Formula & Space group & System & Theory & Remark & Defect formation energy [eV] \\
\hline
In5AlAs5Sb & P3m1 & neutral As vacancy (site 1 of 5), 36-atom cell, from the pure elements & DFT (LDA) & doubtful: it includes the strain energy of another functional's geometry & 2.4 \\
CuI2O6 & P21/m, no. 11 & neutral copper self-interstitial, 36-atom cell, from the pure elements & mBEEF & doubtful: it includes the strain energy of another functional's geometry & 1.2 \\
Al2Ga3InN6 & P2, no. 3 & neutral nitrogen vacancy (next to 1 Al, 2 Ga and 1 In), 24-atom cell, from the pure elements & DFT-PBEsol & doubtful: it relaxed to a cell whose proportions differ from the given one's by over 8% & 3.4 \\
CdSe2Te2Zn3 & R3m, no. 160 & neutral antisite tellurium on the cadmium sublattice, 32-atom cell, from the pure elements & r²SCAN-L & doubtful: it includes the strain energy of another functional's geometry & 2.8 \\